Calculated properties

According to r2SCAN molecular dynamics, the recoil ejection of SiCl from the surface of hydrogen-terminated Si0.5Ge0.5 (100)-(2×1) with singly capped dimer atoms, modified by adding 0.8 × 10¹⁴ cm⁻² of HCl (outward-normal kick to the whole SiCl group, 1 Si-Si and 2 Si-Ge bonds to the surface, Si 1.93 Å below the highest atom, 1.22 nm² cell, 0 K) (remark: not checked against measurements) has an outward kinetic energy left to the SiCl once it has escaped (estimated after a recoil of 8.763 eV) of 0.42 eV.